Q: What does SevenNet-0 (machine-learned potential) give for ordered Mo₀.₂₅W₀.₇₅Se₁.₇₅Te₀.₂₅ (P3m1) (remark: doubtful: it includes the strain energy of another functional's geometry)?
A: The heat of formation is -0.6 eV per atom.

Q: What does PBEsol give for Mo₄GaTe₄Se₄ (F4̄3m)?
A: The heat of formation is -0.5 eV per atom.

Task: estimate the PBEsol result for intermetallic LiMgPdPb (F4̄3m).
Answer: heat of formation -0.5 eV per atom

Q: What does optPBE-vdW give for intermetallic Y₃MnAl₃Sn₂ (P6̄2m)?
A: The heat of formation is -0.5 eV per atom.

Task: estimate the r2SCAN+rVV10 result for Sb₄Te₃ (R3̄m).
Answer: heat of formation -0.1 eV per atom

Q: What does revTPSS give for YVSe₄ (yttrium vanadium selenide) (I4₁/a) (remark: doubtful: it includes the strain energy of another functional's geometry)?
A: The heat of formation is -1.0 eV per atom.

Task: estimate the PBEsol result for TiCrSb (titanium chromium antimonide) (Pnma).
Answer: heat of formation -0.2 eV per atom

Q: What does rMS-RPBEl give for intermetallic Rh₃Au₅ (I4̄m2) (remark: doubtful: it includes the strain energy of another functional's geometry)?
A: The heat of formation is 0.2 eV per atom.